r2SCAN+rVV10 predicts that the ligand transfer O* + GeF4 → O-GeF3* + F*, which hands F to a top Si atom (originally bonded to 4 O) on a-SiO2 with free OH at 1.4 per nm² (1.45 nm² cell) (remark: one patch of a glass that a learned potential made; the site is in a strained three-membered ring; the surface is metastable, as it has a lower form) has a length of the newly formed F-Si bond in the product of 1.61 angstrom and a length of the newly formed Ge-O bond in the product of 1.70 angstrom.